First-principles data

r2SCAN meta-GGA gives SrLaAl in Cmcm a distance between nearest aluminum atoms of 2.66 Å, a minimum La–Al interatomic distance of 3.30 Å and a minimum Sr–Al interatomic distance of 3.51 Å.

r2SCAN meta-GGA predicts that Y4N2S in #12 has a minimum Y–N interatomic distance of 2.37 Å and a minimum Y–S interatomic distance of 2.71 Å.